DFT results

- Pd$_{2}$YBa in #59: DFT-r2SCAN volume 27.0 Å³/atom
- AlGaSbAs in #160: the study of doping limits (r2SCAN+rVV10, against HSE06's band edges) n-type doping limit below the conduction-band bottom -1.04 eV, p-type doping limit above the valence-band top -0.71 eV
- Sc$_{3}$SbTe$_{2}$ in #71: r2SCAN+rVV10 density 5.62 g/cm³, energy above competing phases 42 meV/atom, cohesive energy 4.68 eV/atom, states at Fermi level 0.62 per eV per atom
- HfZn$_{2}$Cs$_{2}$SeS$_{4}$ in #15: DFT-HSE06 calculated least direct gap 1.46 eV, calculated band gap with spin-orbit coupling 1.44 eV
- ThCs$_{2}$O$_{3}$ in #12: r2SCAN+rVV10 density 6.87 g/cm³, energy above competing phases -5 meV/atom, cohesive energy 5.50 eV/atom [expt.: ThCs2O3 (cubic): density = 6.349 g/cm³ (theoretical (X-ray) density)]
- Zr$_{11}$YN$_{16}$ in #6: DFT-r2SCAN bulk modulus 197 GPa
- Cu4Ga3OsTe8 in P-4: DFT-r2SCAN density 6.46 g/cm³, energy above competing phases 137 meV/atom, cohesive energy 3.30 eV/atom, states at Fermi level 0.16 per eV per atom
- Cs24Th11TiSe36 in Cm: HSEsol formation energy -1.70 eV/atom
- VTa$_{4}$Si$_{3}$ in #140: DFT-r2SCAN density 11.78 g/cm³, energy above competing phases 43 meV/atom, cohesive energy 6.96 eV/atom, states at Fermi level 0.42 per eV per atom
- Ru$_{3}$Th in #194: DFT-r2SCAN formation energy 0.03 eV/atom
- LuGe$_{2}$ in #141: DFT-r2SCAN volume 20.1 Å³/atom
- Al$_{2}$Mg$_{3}$BaSi$_{2}$O$_{10}$F$_{2}$ in #2: DFT-r2SCAN volume 12.2 Å³/atom
- RhIrSi2 in P21/m: DFT-r2SCAN density 10.52 g/cm³, energy above competing phases -5 meV/atom, cohesive energy 6.26 eV/atom, states at Fermi level 0.35 per eV per atom
- orthorhombic Ca$_{3}$AsN: DFT-HSE06 calculated least direct gap 1.70 eV, calculated band gap with spin-orbit coupling 1.67 eV
- ZnCo$_{4}$Mg$_{3}$Ge$_{3}$Sb in #129: DFT-r2SCAN shear modulus 52 GPa, Young's modulus 131 GPa
- (100) Os$_{4}$Ta$_{3}$Li surface in #123: DFT-r2SCAN surface energy 3.09 J/m2
- (010) Zr$_{2}$HfO$_{6}$ surface in #61: DFT-r2SCAN surface energy 1.76 J/m2
- GaAlTe2 in Cm, no spin: r2SCAN+rVV10 volume 31.4 Å³/atom
- PtGaSe3 in P-3m1: DFT-HSE06 calculated band gap 0.92 eV
- Au$_{3}$CuLu$_{3}$CaSi$_{4}$ in #194, neutral Cu-site vacancy, Cu-rich: DFT-r2SCAN formation energy 1.69 eV
- In$_{3}$LuO$_{6}$ in #155: the study of doping limits (r2SCAN, against HSE06's band edges) p-type doping limit above the valence-band top 0.94 eV, n-type doping limit below the conduction-band bottom -1.56 eV
- Al$_{2}$ZnW in #139: r2SCAN+rVV10 bulk modulus 168 GPa
- cubic perovskite CdCsBr$_{3}$: r2SCAN+rVV10 bulk modulus 32 GPa
- SnGaScSrBaO$_{3}$ in #129: DFT-r2SCAN density 5.55 g/cm³, energy above competing phases 40 meV/atom, cohesive energy 5.25 eV/atom, states at Fermi level 0.05 per eV per atom